Calculated properties

With r²SCAN, we obtain for Y migration by the vacancy mechanism in IrSi [Pnma] (on Ir's site, paired with a vacancy of Ir, axes b < a < c, rich limits set by the pure elements or spontaneous vacancies, ignoring other compounds) (remark: this method missed its lab check; the whole cell distorts, so it may depend on the cell's size; an upper bound; diffusion in real samples may be far faster) an activation energy of diffusion with equilibrium vacancies, Ir-rich of 3.49 eV and an activation energy of diffusion with equilibrium vacancies, Si-rich of 2.03 eV.

With HSE, we obtain for O interstitial near the amorphous HfO2/amorphous InGaZnO4 interface (in a-InGaZnO4, 1.6 Å from interface 1, bonded to 1 In, 1 O and 1 Zn for q = 0, to 1 Hf, 1 In and 1 Zn for q = -2) (remark: one site in one model; includes a wider rearrangement of the stack; not converged with the cell's size; this method missed its lab check) an effective correlation energy U for defect charge q = -1 of -1.05 eV.

With r2SCAN+rVV10, we obtain for initially clean anatase TiO2(001) after adsorption of 3.1 HF/nm² (lateral cell area of 1.28 nm²) (remark: a rebuilt layer, which a real surface needn't reach; the starting surface has a lower form) a no. of broken back bonds (whole cell) of 3.

With r2SCAN with half a core hole, we obtain for an O atom (neighbours Ga at 1.80 Å (which has 4 O), Ga at 1.85 Å (5 O), Ga at 1.93 Å (5 O)) in amorphous indium-gallium oxide (1:5 In:Ga) (quenched structure 1, no defects, broadening of 1 eV, energy axis shifted so the ZnO peak matches experiment) (remark: such values missed their lab check; a learned potential made the glass) an O K-edge XANES onset energy at σ = 0.25 Mb of 533.39 eV, an absorption-weighted mean photon energy ⟨E⟩ at the O K edge from 528 to 548 eV of 539.75 eV, an O K-edge XANES peak energy (peak 1 of 3) of 535.0 eV, a position of the 2nd of 3 oxygen K-edge absorption peaks of 538.5 eV and a photon energy at the 3rd of 3 O K-edge absorption maxima of 542.2 eV.

Calculations on a Ga atom (bonded to 4 O; 3.04 Å from the defect) at an O vacancy holding one H (charge -1; as H on metal; the missing O was bonded to 1 In and 3 Ga; nearest metals In at 1.5 Å, Ga at 1.7 Å, Ga at 2.1 Å, Ga at 2.7 Å and Ga at 3.0 Å) in amorphous In-Ga oxide (In:Ga = 1:1) with HSE06 on r2SCAN geometries (remark: such values missed their lab check; a learned potential made the glass; metals trap two of the electrons, and in HSE06 such forms are almost never as stable as charge +1; includes a lasting rearrangement of the glass) yield a ⁷¹Ga C_Q of 14.9 MHz.

With r2SCAN+rVV10//rev-vdW-DF2, we obtain for the reaction Rh(acac)(cod)* → Rh(acac)* + cod* on Rh(100) (acac: acetylacetonate, cod: 1,5-cyclooctadiene) (remark: the same calculation in rev-vdW-DF2 missed its lab check; only an estimate, as no saddle converged) a forward barrier E_a,fwd, referenced to the adsorbed reactant of 1.90 eV and a transition-state energy referenced to the vapor-phase reactant of -2.10 eV.

With r²SCAN, we obtain for the N_{O}–N_{O} complex in ordered Hf0.5Zr0.5O2 [Pc] (ordered phase of the alloy, minimum-energy defect configuration at each q) (remark: the supercell may bias an open shell's anisotropy; not checked against measurements) a minimum eigenvalue of the elastic dipole tensor P(q = +3), electron chemical potential at the VBM (positive for a defect that expands the host) of 10.7 eV, an intermediate principal value of the force dipole tensor (elastic dipole, positive for dilation of the crystal) in the +3 charge state, E_F at the valence band top of 13.3 eV and a highest principal component of the elastic dipole tensor, P_max (charge state +3, Fermi level at the valence band maximum, positive for expansion of the host) of 23.0 eV.

Calculations on TiCl4 adsorbed on Al-terminated γ-TiAl(110) precovered with 6.6 C2H5 per nm² (simulation cell of 1.37 nm² in the surface plane) with r2SCAN+rVV10//rev-vdW-DF2 (remark: the same calculation in rev-vdW-DF2 missed its lab check on clean surfaces; the surface itself rearranges; the energy of spin polarization is rev-vdW-DF2's; the program warned about an electronic state; an adsorbed state may be short-lived; may include a further rebuilding of the surface; the slab's lower magnetic state isn't used) yield an E_ads (negative if bound) of -0.57 eV.

Calculations on an O atom (bonded to 2 In and 1 Ga; 2.54 Å from the defect) at an O vacancy holding one H (charge -1; as H on metal; the missing O was bonded to 2 In, 1 Ga and 1 Zn; nearest metals In at 1.7 Å, Ga at 1.8 Å, Zn at 2.3 Å, In at 2.5 Å and Zn at 3.8 Å) in amorphous In-Ga-Zn oxide (In:Ga:Zn = 4:1:1) with r²SCAN (remark: not checked against measurements; a learned potential made the glass; metals trap two of the electrons, and in HSE06 such forms are almost never as stable as charge +1; without the cell's charged background, about 0.2 eV higher per unit of positive charge; with the core hole its sign may differ) yield a ΔE_B(O 1s, initial state) with respect to the pristine-film O average of -0.10 eV and an initial-state contribution to the O 1s binding energy shift, referenced to the same atom with no defect present of 0.07 eV.

Calculations on C on Si's site near the interface of SiO2 on 4H-SiC(11-20) (0.6 Å into the amorphous SiO2 from interface 2, at a site bonded to 1 C + 3 O) with TASK (remark: one site in one model; involves a charge that breaks a bond of the interface's own; its depth differs with its charge; the same calculation in HSE06 missed its lab check) yield an ε(-1/-2) − E_VBM, 4H-SiC of 2.12 eV.

Calculations on intermetallic WNi4 [I4/m] with r2SCAN + spin-orbit coupling (remark: not checked against measurements) yield an aa component of the squared intraband plasma frequency, (ħω_p,aa)² of 7.62 eV² and a square of the intraband plasma energy along the c axis of 15.2 eV².

Calculations on a Ga atom (bonded to 4 O; 3.53 Å from the defect) at an O vacancy with one H 3.4 Å away (charge +1; as H on metal; the missing O was bonded to 1 In and 3 Ga; the metals nearest to the vacant site are Ga at 1.8 Å, Ga at 2.0 Å, Ga at 2.2 Å, In at 2.7 Å and Ga at 3.3 Å) in amorphous indium-gallium oxide (1:2 In:Ga) with r²SCAN (remark: such values missed their lab check; a learned potential made the glass) yield a ⁷¹Ga C_Q of 26.6 MHz and a quadrupolar asymmetry of 0.76.

With r2SCAN on HSE06 geometries, we obtain for Sc_{Si} in sinoite (disilicon dinitride oxide) (charge +1, spin 1, about C1 symmetry, nucleus: O with 2 Si at 1.61 to 1.64 Å, 2.64 Å from the atom with the most spin) an electric quadrupole interaction constant eQV_zz/h of O-17 of -4.88 MHz and a spin-up minus spin-down electron count in the atom's Voronoi cell of 0.028 electrons.

With optB86b-vdW on r2SCAN geometries, we obtain for Cd_{B} in zirconium diboride (ZrB2) [P6/mmm] (rich limits from the elemental reference phases or the onset of spontaneous vacancy formation, neglecting secondary compound phases) (remark: not checked against measurements; may not be converged with the cell's size) a solution energy of Cd under Zr-rich conditions, relative to bulk Cd of 4.70 eV and a solution energy of Cd under B-rich conditions, relative to bulk Cd of 6.27 eV.

Calculations on a free-standing 0.21 nm thick (110) film of osmium monosilicide (OsSi) [Pm-3m] (1 atom thick, at 300 K, current in the [001] direction) with r²SCAN (remark: not checked against measurements; magnetic here, unlike the bulk, perhaps spuriously) yield a Sharvin conductance per width G_Sh/W at a Fermi-level offset of -0.2 eV of 3.04 G₀/nm, a Sharvin conductance per width G_Sh/W at a Fermi-level offset of -0.1 eV of 3.02 G₀/nm, a Sharvin conductance per width G_Sh/W at a Fermi-level offset of +0.1 eV of 3.52 G₀/nm and a Sharvin conductance per width G_Sh/W at a Fermi-level offset of +0.2 eV of 3.73 G₀/nm.

Calculations on the aqueous cleavage of the Si-Si bond of SiF-Si at a corner of a ten-atom cage cut from silicon and capped with H, as on a (111) face (a cluster model of silicon) by HF with H3O⁺ (explicit solvation by 3 extra waters, 1 molar etchant in preassociated form, associative channel, distinct from the lowest channel identified) with r2SCAN-D4/SMD//B3LYP-D4 (remark: this method missed its lab check; rough, as a constrained structure stands in for a saddle) yield a ΔG‡(25 °C, largest rise from reactants or any earlier minimum) of 131.9 kJ/mol.

Calculations on a Ga-for-Si substitution adjacent to a vanadium-for-Si substitution in 4H-silicon carbide (4H polytype, charge -1, spin 1/2, on the hexagonal site of Si and the quasi-cubic site of Si, about Cs symmetry, nucleus: V with 4 C at 1.92 to 1.98 Å, part of the defect and with the most spin) with PBEsol on HSE06 geometries (remark: transition-metal guests' couplings missed their lab check; the orbital term is left out, and may be large) yield an isotropic part of the ⁵¹V A tensor of -59.2 MHz and an axial anisotropy (A_∥ − A_iso)/2 of the ⁵¹V hyperfine tensor of -81.2 MHz.

Calculations on an O atom (neighbours Ga at 1.89 Å (which has 4 O), Zn at 2.01 Å (4 O), Zn at 2.02 Å (4 O), Zn at 2.20 Å (4 O); 2.74 Å from the defect) at an O vacancy holding two H (charge 0; as two H on metals; the missing O was bonded to 1 In, 1 Ga and 2 Zn; nearest metals In at 2.1 Å, Zn at 2.1 Å, Zn at 2.1 Å, Ga at 2.5 Å and Zn at 3.4 Å) in amorphous In-Ga-Zn oxide (In:Ga:Zn = 1:1:2) with HSE06 on r2SCAN geometries (remark: such values missed their lab check; a learned potential made the glass) yield an oxygen-17 quadrupolar coupling C_Q of 1.95 MHz and a quadrupolar asymmetry of 0.53.

With RPBE, we obtain for adsorbed HBr on bare Nb(110) (coverage 0.81 per nm², reacted: split into Br (on Nb) and H (on Nb), 1 Br-H bond opened) (remark: the same calculation in r2SCAN+rVV10 missed its lab check; other products may be lower) a reactive adsorption energy from the gas (negative if exothermic) of -3.08 eV.

Calculations on the band of the bend of OH bonded to Ga (the higher in wavenumber of 2 such; one mode per cell) at the reacting site before the step O-H* + O-AlCl2* → (O)2AlCl* + HCl (earlier: AlCl3 monomer binds at O-H and loses Cl as HCl) on amorphous InGaZnO4 surface carrying 6.9 × 10¹⁴ OH/cm² (lateral cell size 1.2 nm²) with rev-vdW-DF2 (remark: such values missed their lab check in r2SCAN+rVV10; one small patch, and a learned potential made the glass; other bonds also changed, which the equation doesn't show) yield a harmonic normal-mode frequency of 866 cm^-1.

Calculations on substitutional boron on an tantalum site in a-Ni50Ta50 (arithmetic mean over sites) with r²SCAN (remark: a learned potential made the glass) yield a QTAIM charge of B of -1.14 e, an atomic volume of B from Bader analysis of 11.7 Å3, a μ(B) of 0 μB and a distance from B to its nearest neighbor of 2.12 Å.

Calculations on V_O near the a-SiO2/1L-MoS2 interface (4.5 Å into the amorphous SiO2 from interface 1, total charge 0, reaction: Si-Si + H2O → Si-OH + H-Si) with r2SCAN+rVV10 (remark: one path at one site in one model; may include a change elsewhere in the stack; the reactants have a lower arrangement; not checked against measurements) yield an E_a (forward) of 2.06 eV.

Calculations on a Cl atom (bonded to H, and to Si of the surface) of intact adsorbed HCl on pristine β-Si3N4(10-10) (coverage 0.76 × 10¹⁴ cm⁻²) with HSE06 ΔSCF on r2SCAN+rVV10 geometries (remark: not checked against measurements; at best metastable, as a reacted form is lower; less sure, as electrons probably drifted into a level that the hole pulls down) yield a Cl 2p3/2 BE shift (reference: Cl attached to H in HCl vapor) of 0.86 eV.

With HSE06 on r2SCAN geometries, we obtain for an O atom (bonded to 4 Zn; 3.12 Å from the defect) at an O vacancy (charge +2; the missing O was bonded to 4 Zn; nearest metals Zn at 2.2 Å, Zn at 2.2 Å, Zn at 2.3 Å, Zn at 2.6 Å and In at 2.9 Å) in amorphous indium-zinc oxide (1:5 In:Zn) (remark: such values missed their lab check; a learned potential made the glass) an oxygen-17 quadrupolar coupling C_Q of 1.88 MHz.